Relaxed structures from a DFT study of CHOH adsorbed on Mo(110) precovered with 2.9 (CH3)3CN per nm²

They can include metastable forms and reference structures, such as a clean host or a free molecule. Learned potentials proposed many of the starting structures, and made any amorphous part.

A slab (C21H47Mo100N5O), relaxed in rev-vdW-DF2 with the first 50 atoms held:
174
Lattice="13.6343 0 0 -4.5448 12.8545 0 0 0 25" pbc="T T F"
Mo 0 0 6
Mo 2.727 0 6
Mo 5.454 0 6
Mo 8.181 0 6
Mo 10.907 0 6
Mo -0.909 2.571 6
Mo 1.818 2.571 6
Mo 4.545 2.571 6
Mo 7.272 2.571 6
Mo 9.998 2.571 6
Mo -1.818 5.142 6
Mo 0.909 5.142 6
Mo 3.636 5.142 6
Mo 6.363 5.142 6
Mo 9.089 5.142 6
Mo -2.727 7.713 6
Mo 0 7.713 6
Mo 2.727 7.713 6
Mo 5.454 7.713 6
Mo 8.181 7.713 6
Mo -3.636 10.284 6
Mo -0.909 10.284 6
Mo 1.818 10.284 6
Mo 4.545 10.284 6
Mo 7.272 10.284 6
Mo 0.909 1.286 8.226
Mo 3.636 1.286 8.226
Mo 6.363 1.286 8.226
Mo 9.089 1.286 8.226
Mo 11.816 1.286 8.226
Mo 0 3.856 8.226
Mo 2.727 3.856 8.226
Mo 5.454 3.856 8.226
Mo 8.181 3.856 8.226
Mo 10.907 3.856 8.226
Mo -0.909 6.427 8.226
Mo 1.818 6.427 8.226
Mo 4.545 6.427 8.226
Mo 7.272 6.427 8.226
Mo 9.999 6.427 8.226
Mo -1.818 8.998 8.226
Mo 0.909 8.998 8.226
Mo 3.636 8.998 8.226
Mo 6.363 8.998 8.226
Mo 9.089 8.998 8.226
Mo -2.727 11.569 8.226
Mo 0 11.569 8.226
Mo 2.727 11.569 8.226
Mo 5.454 11.569 8.226
Mo 8.181 11.569 8.226
Mo -0.896 2.577 10.424
Mo 4.549 2.571 10.392
Mo 0.89 5.136 10.435
Mo 0.011 7.74 10.438
Mo 8.194 7.716 10.447
Mo -3.629 10.268 10.443
Mo -0.904 10.295 10.442
Mo 4.558 10.274 10.396
Mo 5.456 0.01 10.457
Mo 10.912 0.015 10.466
Mo 1.829 2.564 10.456
Mo 7.261 2.575 10.464
Mo 9.999 2.565 10.458
Mo 3.631 5.132 10.479
Mo 6.367 5.148 10.478
Mo 9.075 5.127 10.452
Mo 11.812 5.146 10.465
Mo -2.716 7.709 10.495
Mo 2.719 7.701 10.473
Mo 5.465 7.718 10.478
Mo 1.837 10.288 10.463
Mo 7.265 10.287 10.455
Mo -4.54 12.849 10.483
Mo -1.822 12.85 10.469
Mo 3.651 12.85 10.465
Mo 11.821 1.235 12.643
Mo 0.864 1.29 12.645
Mo 3.666 1.307 12.617
Mo 6.355 1.274 12.578
Mo 9.065 1.3 12.644
Mo 0.037 3.802 12.612
Mo 8.227 3.844 12.633
Mo 2.775 3.869 12.569
Mo 10.905 3.901 12.586
Mo 4.542 6.438 12.61
Mo 0.874 8.996 12.639
Mo 3.655 9.029 12.641
Mo 6.353 8.983 12.593
Mo 9.052 9.038 12.628
Mo 0.055 11.507 12.581
Mo 5.431 11.535 12.632
Mo 8.245 11.516 12.585
Mo 2.743 11.561 12.575
Mo 5.46 3.816 12.651
Mo -0.83 6.385 12.677
Mo 1.812 6.428 12.66
Mo 7.263 6.408 12.669
Mo 9.966 6.496 12.676
Mo -1.819 8.992 12.669
Mo -2.683 11.609 12.673
N 10.412 0.286 13.928
N 2.297 0.416 13.947
N 2.3 8.059 13.93
N 6.813 4.761 13.953
N 10.4 8.116 13.969
C -1.251 4.827 14.085
H 11.366 4.626 14.558
O -0.236 4.195 14.93
H 3.265 2.537 15.329
H -0.609 3.348 15.267
H 7.788 11.882 15.279
C 10.479 0.16 15.414
H 4.655 0.429 15.433
C 2.471 0.506 15.43
C 6.783 4.677 15.448
C 2.322 8.019 15.424
H -2.02 10.038 15.441
H -0.67 11.685 15.441
H 7.828 2.774 15.511
H 5.386 3.017 15.522
H 4.098 6.795 15.455
H 0.388 7.005 15.55
C 10.417 8.22 15.464
H 9.11 9.952 15.495
H 6.332 10.868 15.467
H 12.116 1.563 15.622
H 1.515 2.46 15.612
H 8.909 4.188 15.569
H 4.599 4.616 15.577
H 1.783 5.908 15.567
H 8.233 8.417 15.572
H -1.075 8.542 15.619
H 4.438 8.544 15.576
H 0.841 9.617 15.604
H 4.094 11.869 15.579
H 8.398 0.77 15.702
H 10.496 2.321 15.711
H 9.819 6.126 15.654
H 7.897 6.5 15.734
H 6.145 6.747 15.696
H 2.526 10.175 15.653
H -3.325 11.615 15.81
C 6.807 11.811 15.785
C -0.742 12.713 15.837
H 0.36 0.313 15.865
C 2.475 1.981 15.858
C 7.943 3.79 15.918
C 5.473 4.041 15.921
H -2.087 6.427 15.943
C 1.416 6.886 15.922
C 3.749 7.744 15.896
C 9.137 8.936 15.918
C -2.008 9.044 15.912
C 11.086 1.441 16.006
C 6.938 6.074 16.045
C 1.848 9.37 15.975
C 4.525 12.8 15.982
C 10.537 6.83 16.099
C -3.244 12.663 16.125
H 2.648 2.069 16.943
H 6.988 11.768 16.872
H -0.646 12.667 16.934
H 7.964 3.729 17.018
H 5.447 3.988 17.022
H 1.393 6.864 17.024
H 3.794 7.649 16.993
H 9.104 9.014 17.017
H -2.008 9.174 17.007
H 11.129 1.387 17.105
H 6.915 6.038 17.147
H 1.821 9.347 17.077
H 4.559 12.727 17.081
H 10.344 6.883 17.183
H -3.12 12.692 17.22

A slab (C21H47Mo100N5O), relaxed in rev-vdW-DF2 with the first 50 atoms held:
174
Lattice="13.6343 0 0 -4.5448 12.8545 0 0 0 25" pbc="T T F"
Mo 0 0 6
Mo 2.727 0 6
Mo 5.454 0 6
Mo 8.181 0 6
Mo 10.907 0 6
Mo -0.909 2.571 6
Mo 1.818 2.571 6
Mo 4.545 2.571 6
Mo 7.272 2.571 6
Mo 9.998 2.571 6
Mo -1.818 5.142 6
Mo 0.909 5.142 6
Mo 3.636 5.142 6
Mo 6.363 5.142 6
Mo 9.089 5.142 6
Mo -2.727 7.713 6
Mo 0 7.713 6
Mo 2.727 7.713 6
Mo 5.454 7.713 6
Mo 8.181 7.713 6
Mo -3.636 10.284 6
Mo -0.909 10.284 6
Mo 1.818 10.284 6
Mo 4.545 10.284 6
Mo 7.272 10.284 6
Mo 0.909 1.286 8.226
Mo 3.636 1.286 8.226
Mo 6.363 1.286 8.226
Mo 9.089 1.286 8.226
Mo 11.816 1.286 8.226
Mo 0 3.856 8.226
Mo 2.727 3.856 8.226
Mo 5.454 3.856 8.226
Mo 8.181 3.856 8.226
Mo 10.907 3.856 8.226
Mo -0.909 6.427 8.226
Mo 1.818 6.427 8.226
Mo 4.545 6.427 8.226
Mo 7.272 6.427 8.226
Mo 9.999 6.427 8.226
Mo -1.818 8.998 8.226
Mo 0.909 8.998 8.226
Mo 3.636 8.998 8.226
Mo 6.363 8.998 8.226
Mo 9.089 8.998 8.226
Mo -2.727 11.569 8.226
Mo 0 11.569 8.226
Mo 2.727 11.569 8.226
Mo 5.454 11.569 8.226
Mo 8.181 11.569 8.226
Mo 1.805 2.587 10.404
Mo 7.273 2.56 10.444
Mo 9.991 2.586 10.445
Mo 11.783 5.143 10.442
Mo 5.453 7.723 10.422
Mo -3.618 10.301 10.433
Mo 1.811 10.299 10.384
Mo 7.268 10.269 10.445
Mo 2.717 0.018 10.463
Mo 8.191 0.007 10.468
Mo 10.907 0.004 10.481
Mo -0.899 2.569 10.456
Mo 4.534 2.573 10.464
Mo 0.899 5.143 10.485
Mo 6.351 5.121 10.453
Mo 9.09 5.144 10.488
Mo 3.634 5.154 10.487
Mo -2.722 7.741 10.458
Mo 0.001 7.699 10.464
Mo 2.726 7.721 10.487
Mo 8.188 7.713 10.455
Mo -0.897 10.285 10.458
Mo 4.534 10.292 10.459
Mo 9.089 12.84 10.469
Mo 0.908 12.851 10.46
Mo 0.934 1.309 12.642
Mo 3.616 1.291 12.566
Mo 11.752 1.337 12.583
Mo 6.316 1.355 12.586
Mo 5.496 3.837 12.633
Mo 10.934 3.813 12.62
Mo 0.017 3.863 12.582
Mo -0.949 6.447 12.639
Mo 7.182 6.47 12.555
Mo 9.094 8.946 12.643
Mo -1.898 9.021 12.625
Mo 3.612 8.981 12.567
Mo 6.301 9.025 12.615
Mo 0.912 9.076 12.612
Mo -2.709 11.543 12.635
Mo 0.011 11.575 12.591
Mo 2.694 11.558 12.617
Mo 5.495 11.568 12.643
Mo 8.18 11.599 12.645
Mo 9.058 1.256 12.674
Mo 2.7 3.853 12.654
Mo 8.196 3.886 12.687
Mo 4.488 6.41 12.677
Mo 10.051 6.383 12.73
Mo 1.744 6.481 12.707
N 4.121 4.744 13.944
N 0.303 7.569 13.934
N 4.067 12.447 13.942
N -4.039 12.548 13.933
N 9.628 4.761 13.993
C 7.746 8.063 14.055
H 7.777 7.009 14.493
O 6.857 8.783 14.958
H -1.928 8.554 15.075
H 7.265 9.664 15.095
H -0.668 9.829 15.26
H 12.435 1.131 15.439
H 10.828 2.838 15.443
C 4.143 4.708 15.437
C 0.1 7.789 15.405
H 3.387 10.263 15.365
C 3.938 12.37 15.43
C -4.044 12.624 15.424
H 6.934 1.052 15.46
H 0.381 1.947 15.523
H 8.264 3.009 15.529
H 5.801 3.282 15.479
H 11.831 4.29 15.535
C 9.672 4.676 15.491
H 2.218 5.654 15.543
H 1.756 12.24 15.472
H 2.508 0.611 15.551
H 4.194 2.536 15.601
H 2.138 3.879 15.63
H 5.947 5.929 15.569
H -1.313 6.186 15.598
H 10.408 6.746 15.554
H 4.442 6.864 15.637
C -0.999 8.841 15.617
H 1.617 9.312 15.629
H 5.115 10.544 15.639
H -2.082 11.687 15.624
H 9.295 10.478 15.659
H 7.781 11.455 15.665
H 10.569 0.002 15.762
H 9.484 1.409 15.786
H 7.524 4.607 15.768
C 7.104 0.035 15.858
C -0.186 1.066 15.869
C 4.797 3.404 15.912
C 10.895 3.839 15.892
H 0.347 5.665 15.899
H 2.247 7.667 15.851
C 4.108 10.914 15.882
C -2.6 12.605 15.946
C 8.403 3.993 16.003
C 2.711 4.764 15.956
C 4.92 5.924 15.961
C 1.386 8.321 16.045
C 8.834 11.419 16.002
C 9.579 0.358 16.082
C 9.745 6.078 16.124
C -0.363 6.484 16.053
H 8.753 6.551 16.165
H -1.269 8.926 16.683
H 7.025 0.078 16.956
H -0.272 1.111 16.967
H 4.886 3.398 17.011
H 10.951 3.729 16.988
H 3.951 10.825 16.969
H -2.589 12.647 17.047
H 8.447 3.853 17.097
H 2.683 4.824 17.056
H 4.964 5.917 17.062
H -0.523 6.619 17.135
H 1.258 8.422 17.135
H 8.84 11.439 17.103
H 9.517 0.298 17.181
H 10.125 6.012 17.156

A slab (C21H47Mo100N5O), relaxed in rev-vdW-DF2 with the first 50 atoms held:
174
Lattice="13.6343 0 0 -4.5448 12.8545 0 0 0 25" pbc="T T F"
Mo 0 0 6
Mo 2.727 0 6
Mo 5.454 0 6
Mo 8.181 0 6
Mo 10.907 0 6
Mo -0.909 2.571 6
Mo 1.818 2.571 6
Mo 4.545 2.571 6
Mo 7.272 2.571 6
Mo 9.998 2.571 6
Mo -1.818 5.142 6
Mo 0.909 5.142 6
Mo 3.636 5.142 6
Mo 6.363 5.142 6
Mo 9.089 5.142 6
Mo -2.727 7.713 6
Mo 0 7.713 6
Mo 2.727 7.713 6
Mo 5.454 7.713 6
Mo 8.181 7.713 6
Mo -3.636 10.284 6
Mo -0.909 10.284 6
Mo 1.818 10.284 6
Mo 4.545 10.284 6
Mo 7.272 10.284 6
Mo 0.909 1.286 8.226
Mo 3.636 1.286 8.226
Mo 6.363 1.286 8.226
Mo 9.089 1.286 8.226
Mo 11.816 1.286 8.226
Mo 0 3.856 8.226
Mo 2.727 3.856 8.226
Mo 5.454 3.856 8.226
Mo 8.181 3.856 8.226
Mo 10.907 3.856 8.226
Mo -0.909 6.427 8.226
Mo 1.818 6.427 8.226
Mo 4.545 6.427 8.226
Mo 7.272 6.427 8.226
Mo 9.999 6.427 8.226
Mo -1.818 8.998 8.226
Mo 0.909 8.998 8.226
Mo 3.636 8.998 8.226
Mo 6.363 8.998 8.226
Mo 9.089 8.998 8.226
Mo -2.727 11.569 8.226
Mo 0 11.569 8.226
Mo 2.727 11.569 8.226
Mo 5.454 11.569 8.226
Mo 8.181 11.569 8.226
Mo 1.805 2.581 10.399
Mo 7.27 2.56 10.447
Mo 9.991 2.586 10.446
Mo 11.796 5.141 10.449
Mo 5.462 7.729 10.414
Mo -3.622 10.302 10.432
Mo 1.815 10.287 10.391
Mo 7.269 10.27 10.444
Mo 2.719 0.014 10.462
Mo 8.189 0.005 10.47
Mo 10.907 0.003 10.483
Mo -0.901 2.567 10.454
Mo 4.534 2.573 10.466
Mo 0.895 5.137 10.478
Mo 6.354 5.12 10.451
Mo 9.091 5.14 10.489
Mo 3.639 5.154 10.475
Mo -2.719 7.735 10.462
Mo -0.006 7.706 10.473
Mo 2.729 7.725 10.479
Mo 8.194 7.713 10.457
Mo -0.897 10.281 10.46
Mo 4.536 10.293 10.458
Mo 0.909 12.848 10.46
Mo 9.089 12.839 10.467
Mo 0.932 1.314 12.631
Mo 3.621 1.294 12.576
Mo 11.754 1.332 12.582
Mo 6.313 1.35 12.586
Mo 2.706 3.831 12.644
Mo 5.488 3.846 12.643
Mo 10.945 3.812 12.627
Mo 0.014 3.872 12.591
Mo 1.806 6.432 12.615
Mo 7.177 6.474 12.569
Mo 9.093 8.945 12.637
Mo -1.861 9.003 12.634
Mo 3.606 8.977 12.575
Mo 6.301 9.029 12.614
Mo 0.912 9.055 12.645
Mo -2.704 11.544 12.635
Mo 2.698 11.547 12.619
Mo 0.011 11.582 12.576
Mo 5.5 11.564 12.647
Mo 9.054 1.246 12.676
Mo 8.194 3.875 12.682
Mo -0.912 6.446 12.668
Mo 4.523 6.419 12.654
Mo 10.035 6.367 12.712
Mo 8.184 11.596 12.651
N 4.084 4.792 13.935
N -0.407 8.069 13.945
N 4.07 12.434 13.946
N -4.036 12.564 13.929
N 9.621 4.739 13.989
C 7.748 8.076 14.061
H 7.784 7.02 14.496
O 6.867 8.789 14.973
H 7.258 9.683 15.081
H 12.277 0.999 15.333
H 3.149 10.3 15.346
H 10.921 2.871 15.425
C 4.067 4.836 15.428
C -0.387 8.157 15.441
C 3.918 12.34 15.432
C -4.061 12.696 15.416
H 2.346 0.957 15.521
H 7.045 1.148 15.467
H 0.117 1.995 15.467
H 8.4 2.824 15.467
C 9.635 4.618 15.485
H 2.295 6.064 15.465
H 4.629 6.947 15.546
H -2.516 8.655 15.535
H 1.011 9.818 15.522
H -1.425 10.063 15.499
H 1.734 12.396 15.46
H 5.549 3.241 15.608
H 1.952 4.315 15.585
H 11.817 4.39 15.573
H 6.009 5.824 15.565
H 10.186 6.739 15.621
H 1.797 8.22 15.587
H 4.903 10.396 15.604
H 3.864 2.681 15.667
H 7.489 4.336 15.67
H 0.258 6.092 15.707
H -1.496 6.329 15.703
H 9.491 10.531 15.689
H 7.9 11.362 15.737
H -1.983 12.053 15.656
C -0.361 1.061 15.806
H 9.691 1.25 15.8
H 6.034 12.567 15.825
C 1.911 0.037 15.945
C 7.13 0.119 15.857
C 8.416 3.815 15.945
C 10.908 3.865 15.897
C 2.642 5.114 15.905
C 4.978 5.969 15.921
C 0.919 8.794 15.923
C -1.552 9.045 15.898
C 3.941 10.865 15.86
C 4.543 3.488 15.984
C -0.547 6.76 16.037
C 8.961 11.431 16.035
C 9.635 0.199 16.11
C 9.575 6 16.159
H 8.545 6.382 16.198
H 13.131 1.112 16.899
H 3.784 10.779 16.948
H 1.907 0.122 17.043
H 7.047 0.158 16.955
H 8.429 3.678 17.04
H 10.946 3.733 16.992
H 2.6 5.209 17.002
H 4.989 6.007 17.023
H 0.937 8.85 17.023
H -1.586 9.101 16.999
H 4.576 3.514 17.085
H -0.549 6.798 17.138
H 9 11.472 17.135
H 9.534 0.16 17.206
H 9.943 5.936 17.196

A slab (C21H47Mo100N5O), relaxed in rev-vdW-DF2 with the first 50 atoms held:
174
Lattice="13.6343 0 0 -4.5448 12.8545 0 0 0 25" pbc="T T F"
Mo 0 0 6
Mo 2.727 0 6
Mo 5.454 0 6
Mo 8.181 0 6
Mo 10.907 0 6
Mo -0.909 2.571 6
Mo 1.818 2.571 6
Mo 4.545 2.571 6
Mo 7.272 2.571 6
Mo 9.998 2.571 6
Mo -1.818 5.142 6
Mo 0.909 5.142 6
Mo 3.636 5.142 6
Mo 6.363 5.142 6
Mo 9.089 5.142 6
Mo -2.727 7.713 6
Mo 0 7.713 6
Mo 2.727 7.713 6
Mo 5.454 7.713 6
Mo 8.181 7.713 6
Mo -3.636 10.284 6
Mo -0.909 10.284 6
Mo 1.818 10.284 6
Mo 4.545 10.284 6
Mo 7.272 10.284 6
Mo 0.909 1.286 8.226
Mo 3.636 1.286 8.226
Mo 6.363 1.286 8.226
Mo 9.089 1.286 8.226
Mo 11.816 1.286 8.226
Mo 0 3.856 8.226
Mo 2.727 3.856 8.226
Mo 5.454 3.856 8.226
Mo 8.181 3.856 8.226
Mo 10.907 3.856 8.226
Mo -0.909 6.427 8.226
Mo 1.818 6.427 8.226
Mo 4.545 6.427 8.226
Mo 7.272 6.427 8.226
Mo 9.999 6.427 8.226
Mo -1.818 8.998 8.226
Mo 0.909 8.998 8.226
Mo 3.636 8.998 8.226
Mo 6.363 8.998 8.226
Mo 9.089 8.998 8.226
Mo -2.727 11.569 8.226
Mo 0 11.569 8.226
Mo 2.727 11.569 8.226
Mo 5.454 11.569 8.226
Mo 8.181 11.569 8.226
Mo -0.896 2.574 10.428
Mo 4.55 2.582 10.393
Mo 9.06 5.126 10.44
Mo 8.184 7.719 10.443
Mo -0.906 10.312 10.429
Mo 4.55 10.284 10.385
Mo 10.003 10.261 10.438
Mo 2.723 0 10.462
Mo 5.455 0.019 10.458
Mo 10.917 0.013 10.467
Mo 1.83 2.565 10.454
Mo 7.261 2.572 10.466
Mo 10.003 2.565 10.459
Mo 0.872 5.149 10.45
Mo 3.63 5.142 10.483
Mo -1.822 5.153 10.483
Mo 6.363 5.151 10.486
Mo -2.716 7.707 10.473
Mo -0.01 7.733 10.459
Mo 2.717 7.692 10.476
Mo 5.453 7.712 10.489
Mo 1.83 10.289 10.461
Mo 7.27 10.279 10.462
Mo -4.537 12.851 10.481
Mo 3.651 12.852 10.464
Mo 11.827 1.224 12.646
Mo 0.874 1.269 12.648
Mo 3.66 1.322 12.62
Mo 6.353 1.28 12.57
Mo 0.038 3.799 12.595
Mo 8.228 3.834 12.639
Mo 2.775 3.866 12.551
Mo 10.902 3.906 12.588
Mo 9.931 6.481 12.621
Mo 0.839 9.021 12.59
Mo 6.351 8.984 12.58
Mo 9.034 9.032 12.616
Mo 3.669 9.055 12.626
Mo 0.044 11.53 12.582
Mo 5.418 11.549 12.627
Mo 8.248 11.513 12.587
Mo 2.739 11.56 12.578
Mo 9.069 1.3 12.651
Mo 5.452 3.849 12.656
Mo 1.762 6.441 12.662
Mo 7.243 6.406 12.693
Mo 4.473 6.47 12.698
Mo -1.82 9.036 12.651
Mo -2.704 11.581 12.674
Mo -0.934 6.428 12.803
N 2.352 0.347 13.944
N 10.428 0.268 13.935
N 3.041 7.55 13.934
N 6.848 4.743 13.962
N -2.458 7.535 13.972
C -1.213 4.74 14.098
H 11.417 4.532 14.583
O -0.178 4.111 14.912
H 1.064 9.009 15.032
H 9.735 9.546 15.039
H -0.524 3.242 15.223
H 8.79 8.032 15.199
H 7.778 11.749 15.247
C 10.517 0.113 15.417
C 2.53 0.367 15.429
H 4.714 0.51 15.41
H 3.085 2.48 15.445
H 1.033 6.424 15.417
C 2.795 7.717 15.404
C -2.682 7.788 15.436
H -1.374 9.54 15.448
H 2.579 9.891 15.377
H 6.278 10.804 15.435
H -0.457 11.695 15.357
H 7.508 2.6 15.53
H 5.173 3.219 15.523
C 6.802 4.651 15.455
H 4.631 4.911 15.521
H 12.224 1.431 15.631
H 8.815 3.812 15.572
H 6.624 6.823 15.61
C 9.653 8.589 15.594
C 1.991 8.999 15.643
H 4.086 11.899 15.593
H 1.358 2.179 15.723
H 10.639 2.266 15.742
H 4.731 8.659 15.726
H -2.995 11.303 15.731
H 8.474 0.808 15.751
H 2.555 5.57 15.752
H 10.158 5.777 15.763
C 6.798 11.72 15.76
H -4.083 12.71 15.836
C -0.619 12.698 15.795
C 2.37 1.805 15.942
C 7.796 3.584 15.928
C 5.402 4.227 15.908
H 8.256 6.187 15.879
C 2.007 6.508 15.929
C 11.191 1.355 16.02
H -0.591 8.018 15.952
C -1.518 8.602 16.011
C 4.565 12.802 16.005
C 7.194 5.999 16.063
H 4.695 6.913 16.084
C -3.079 12.34 16.087
C 10.864 6.478 16.23
C 4.123 7.844 16.152
H -1.785 5.993 16.285
H 9.447 8.84 16.648
H 1.679 9.079 16.698
H 6.984 11.655 16.845
H -0.507 12.614 16.889
H 2.535 1.85 17.031
H 7.812 3.532 17.029
H 5.337 4.203 17.008
H 1.821 6.604 17.012
H 11.238 1.284 17.118
H -1.71 8.852 17.067
H 4.614 12.709 17.102
H 7.027 6.006 17.153
H 3.941 8.056 17.218
H -2.964 12.343 17.183
H 10.521 6.684 17.256
